Simulation summary

At the mBEEF level, Mn3Ga4 (space group Immm) (remark: doubtful: it includes the strain energy of another functional's geometry) shows a formation energy of -0.06 eV per atom.

According to DFT-LDA, Au3PSe4 (space group I-42m) has a formation energy of 0.10 eV per atom.